{"compound": "ligand substitution in water ([Cu(H2O)4]⁺ + NH2OH ⇄ [Cu(NH2OH)(H2O)3]⁺ + H2O)", "system": "ligand, in any protonation state: hydroxylamine", "method": "r²SCAN-D4/SMD//B3LYP-D4 with no outer waters", "remark": "the same calculation in ωB97M-V/SMD missed its lab check; the method's mean absolute error on like measurements is 8.8 log units", "log10 of the binding constant at 25 °C": 7.0}